First-principles data

LiIn2S3I (space group Cm), lattice parameters set to LiIn2Se3I values
functional: PBEsol
remark: doubtful
hole mass (harmonic mean over directions): 1.095 m_e

ZrTiIr (space group Imma), +1% biaxial strain in the (001) plane
functional: PBEsol
volume: 17.2 Å³ per atom

Co4ZnIn3 (space group P4/mmm)
functional: r2SCAN+rVV10
volume: 13.7 Å³ per atom

β-Zn2V2O7 (space group C2/m), under biaxial strain of -1.5% in the (001) plane
functional: r2SCAN
mean electron effective mass: 1.43 electron masses

WCrSi4C6 (space group P3m1), under biaxial strain of +0.8% in the (0001) plane
functional: PBEsol
strain normal to the (0001) plane: -0.359 %

BaCuGa2 (space group Cmcm)
functional: PET-OMAD-S (machine-learned potential)
bulk modulus: 49 GPa

CoNiCu (space group P3m1), P = 12 GPa
functional: rSCAN
density of states within about 0.2 eV of the Fermi level: 0.905 states/eV per atom
mean Fermi velocity: 3.553 10⁵ m/s
spin polarisation near the Fermi level: -69.27 %
largest spin moment on one atom: 1.897 μB

Ti2Co4NiIr (space group P4/mmm), on the lattice of Ti2Co4IrPt
functional: r2SCAN-L
net magnetic moment: 0.55 μB per atom

IrCo4 (space group I4/m)
functional: r2SCAN
density of states within about 0.2 eV of the Fermi level: 0.864 states/eV per atom
spin polarisation near the Fermi level: -65.44 %
largest spin moment on one atom: 1.908 μB

HfTiNbGa (space group P4mm), lattice parameters set to HfTiNbSn values
functional: r2SCAN+SOC
calculated band gap: 0.00 eV

Mn2FePtCo2 (space group P4mm)
functional: PBEsol
formation energy: -0.03 eV per atom

ordered Mg5N2Se0.5S1.5 (space group P1)
functional: PET-OMAD-S (machine-learned potential)
remark: without LO-TO splitting
highest zone-center phonon frequency: 549 cm⁻¹

Hf2Nb2B3 (space group C2/m), under biaxial strain of -1% in the (001) plane
functional: PET-OMAD-S (machine-learned potential)
volume: 14.4 Å³ per atom

Hg6S5Se (space group P31m)
functional: vdW-DF-cx
calculated band gap: 0.00 eV

In3BN4 (space group P-6m2)
functional: PET-OMAD-S (machine-learned potential)
lowest optical phonon at the zone centre (negative if imaginary): -405.4 cm⁻¹

IrTaO4 (space group P2/c)
functional: HISS
calculated band gap: 2.76 eV